Calculated properties

compound	symmetry	theory	result
lithium indate	P3m1	PBEsol	zero-frequency electronic refractive index (directional average) 1.965; birefringence (n$_e$ − n$_o$) -0.254
WZr$_2$N	P6$_3$/mmc	HSE06	formation energy -0.62 eV per atom
PbPd$_2$Mn	Fm$\bar{3}$m	PBEsol+DMFT	max. long-lived d moment (PM state) 4.026 μ_B; maximum equal-time d-shell moment 4.096 μ_B
magnesium tin nitride	I$\bar{4}$2d	HLE16	hole effective mass m$_h$* harmonically averaged over directions 0.595 m_e